DFT results

compound	symmetry	case	method	remark	result
zircon-type hafnium orthosilicate	-	substitutional yttrium on the hafnium site	DFT (r2SCAN)	-	number of unpaired electrons (q = 0) 1; number of unpaired electrons (q = -1) 0.0
wurtzite AlN	P63mc	interstitial Ar	DFT (r2SCAN)	the spin is unsure; a lower state may be missing	number of unpaired electrons (q = +2) 0.0; number of unpaired electrons (q = +1) 1; number of unpaired electrons (q = 0) 0.0; local magnetic moment on the Ar atom in charge state +1, within its PAW sphere 0.12 Bohr magnetons
diamond cubic Si	Fd-3m	interstitial P	DFT (r2SCAN)	the spin is unsure; a lower state may be missing	number of unpaired electrons (q = +1) 0.0; number of unpaired electrons (q = 0) 1; number of unpaired electrons (q = -1) 0.0; local magnetic moment on the P atom in charge state 0, within its PAW sphere 0.23 Bohr magnetons
rutile magnesium difluoride	-	substitutional boron on the magnesium site	DFT (r2SCAN)	-	number of unpaired electrons (q = +1) 0.0; number of unpaired electrons (q = 0) 1; number of unpaired electrons (q = -1) 0.0; local magnetic moment on the B atom in charge state 0, within its PAW sphere 0.49 Bohr magnetons
bixbyite In2O3	Ia-3	N on O's site	DFT (r2SCAN)	the spin is unsure	number of unpaired electrons (q = +3) 2; number of unpaired electrons (q = +2) 1; number of unpaired electrons (q = +1) 0.0; number of unpaired electrons (q = 0) 1; number of unpaired electrons (q = -1) 0.0
monoclinic ZrO2	P21/c	interstitial W	DFT (r2SCAN)	the spin is unsure; a lower state may be missing	number of unpaired electrons (q = 0) 0.0; local magnetic moment on the W atom in charge state +5, within its PAW sphere 0.62 Bohr magnetons; local magnetic moment on the W atom in charge state +3, within its PAW sphere 0.64 Bohr magnetons; local magnetic moment on the W atom in charge state +1, within its PAW sphere 0.74 Bohr magnetons
C	Fd-3m	Ir on C's site	DFT (r2SCAN)	the spin is unsure	number of unpaired electrons (q = +1) 0.0; number of unpaired electrons (q = 0) 1; number of unpaired electrons (q = -1) 0.0; local magnetic moment on the Ir atom in charge state 0, within its PAW sphere 0.39 Bohr magnetons
anosovite-type tritantalum pentanitride	-	chromium interstitial defect	DFT (r2SCAN)	a lower state may be missing	number of unpaired electrons (q = +6) 0.0; number of unpaired electrons (q = +4) 2; number of unpaired electrons (q = +3) 3; number of unpaired electrons (q = +2) 4; number of unpaired electrons (q = +1) 3; local magnetic moment on the Cr atom in charge state +4, within its PAW sphere 2.03 Bohr magnetons
ZnInGaO₄ (IGZO)	R3m	tungsten interstitial defect	DFT (r2SCAN)	the spin is unsure; a lower state may be missing; the guest may have taken a host atom's site	number of unpaired electrons (q = +6) 0.0; number of unpaired electrons (q = +5) 1; number of unpaired electrons (q = +4) 2
tetragonal BaTiO3	P4mm	Co on Ti's site	DFT (r2SCAN)	the perfect host is probably unstable at 0 K	number of unpaired electrons (q = +3) 4; number of unpaired electrons (q = +2) 3; number of unpaired electrons (q = -1) 4; number of unpaired electrons (q = -2) 3; number of unpaired electrons (q = -3) 2; local magnetic moment on the Co atom in charge state +3, within its PAW sphere 2.42 Bohr magnetons
wurtzite CdSe	P63mc	P on Cd's site	r2SCAN+rVV10	-	number of unpaired electrons (q = +3) 0.0; number of unpaired electrons (q = +2) 1; number of unpaired electrons (q = +1) 0.0; number of unpaired electrons (q = 0) 1; local magnetic moment on the P atom in charge state +2, within its PAW sphere 0.12 Bohr magnetons; local magnetic moment on the P atom in charge state 0, within its PAW sphere 0.32 Bohr magnetons
HfO2	P42/nmc	N on O's site	DFT (r2SCAN)	-	number of unpaired electrons (q = +5) 0.0; number of unpaired electrons (q = +4) 1; number of unpaired electrons (q = +3) 0.0; number of unpaired electrons (q = +2) 1; number of unpaired electrons (q = +1) 0.0; number of unpaired electrons (q = -1) 0.0
B-tantalum(V) oxide	C2/c	substitutional titanium on the tantalum site	DFT (r2SCAN)	-	number of unpaired electrons (q = -1) 0.0; number of unpaired electrons (q = -2) 1; local magnetic moment on the Ti atom in charge state -2, within its PAW sphere 0.60 Bohr magnetons
zinc blende carborundum	-	substitutional barium on the silicon site	DFT (r2SCAN)	the spin is unsure	number of unpaired electrons (q = +2) 4; number of unpaired electrons (q = +1) 3; number of unpaired electrons (q = 0) 2; number of unpaired electrons (q = -1) 1; local magnetic moment on the Ba atom in charge state +2, within its PAW sphere 0.23 Bohr magnetons; local magnetic moment on the Ba atom in charge state +1, within its PAW sphere 0.18 Bohr magnetons
zinc blende GeSi	-	substitutional platinum on the silicon site	DFT (r2SCAN)	the spin is unsure	number of unpaired electrons (q = +1) 1; number of unpaired electrons (q = 0) 0.0; number of unpaired electrons (q = -1) 1; local magnetic moment on the Pt atom in charge state +1, within its PAW sphere 0.22 Bohr magnetons; local magnetic moment on the Pt atom in charge state -1, within its PAW sphere 0.23 Bohr magnetons
diamond-cubic Ge	Fd-3m	interstitial Co	DFT (r2SCAN)	a lower state may be missing	number of unpaired electrons (q = +1) 2; number of unpaired electrons (q = 0) 1; local magnetic moment on the Co atom in charge state +1, within its PAW sphere 1.78 Bohr magnetons; local magnetic moment on the Co atom in charge state 0, within its PAW sphere 1.15 Bohr magnetons
YAG (Y3Al5O12)	Ia-3d	La on Y's site	DFT (r2SCAN)	-	number of unpaired electrons (q = 0) 0.0; number of unpaired electrons (q = -1) 1; local magnetic moment on the La atom in charge state -1, within its PAW sphere 0.12 Bohr magnetons
2H-tungsten disulphide	P6₃/mmc	substitutional sodium on the tungsten site	r2SCAN+rVV10	the spin is unsure	number of unpaired electrons (q = 0) 1; number of unpaired electrons (q = -2) 1; local magnetic moment on the Na atom in charge state 0, within its PAW sphere 0.00 Bohr magnetons; local magnetic moment on the Na atom in charge state -2, within its PAW sphere 0.00 Bohr magnetons
HfZrO₄ (hafnium zirconate)	P2₁	substitutional yttrium on the hafnium site, alloy with ordered site occupancies	DFT (r2SCAN)	-	number of unpaired electrons (q = +1) 0.0; number of unpaired electrons (q = 0) 1; number of unpaired electrons (q = -1) 0.0
cubic Sc2O3	Ia-3	W on Sc's site, on the 8a site with 6 O neighbours at a mean 2.12 Å	DFT (r2SCAN)	the spin is unsure	number of unpaired electrons (q = +3) 0.0; number of unpaired electrons (q = +2) 1; number of unpaired electrons (q = +1) 2; number of unpaired electrons (q = 0) 3; number of unpaired electrons (q = -1) 2; local magnetic moment on the W atom in charge state +2, within its PAW sphere 0.81 Bohr magnetons
GaAl₇N₈	Cm	magnesium interstitial defect, alloy with ordered site occupancies	DFT (r2SCAN)	the spin is unsure; a lower state may be missing	number of unpaired electrons (q = +2) 0.0; number of unpaired electrons (q = +1) 1; number of unpaired electrons (q = 0) 0.0
B-niobia	C2/c	magnesium interstitial defect	DFT (r2SCAN)	a lower state may be missing	number of unpaired electrons (q = +2) 0.0; number of unpaired electrons (q = +1) 1
cubic BAs	F-43m	interstitial Mg	DFT (r2SCAN)	a lower state may be missing	number of unpaired electrons (q = +2) 0.0; number of unpaired electrons (q = +1) 1; local magnetic moment on the Mg atom in charge state +1, within its PAW sphere 0.01 Bohr magnetons
α-trisilicon tetranitride	-	chromium interstitial defect	DFT (r2SCAN)	a lower state may be missing	number of unpaired electrons (q = +3) 3; number of unpaired electrons (q = +2) 4; number of unpaired electrons (q = +1) 5; number of unpaired electrons (q = -1) 5; number of unpaired electrons (q = -3) 3; local magnetic moment on the Cr atom in charge state +3, within its PAW sphere 2.74 Bohr magnetons